Computed values

[r2SCAN] tetragonal BeAl2GeN4 [I-42m, No. 121]: modulus of elasticity in shear = 137 GPa, Young's modulus (Y) = 337 GPa
[r2SCAN] hexagonal intermetallic Ba3Pt7Ag8 [P-62m, No. 189]: V/N = 21 Å3/atom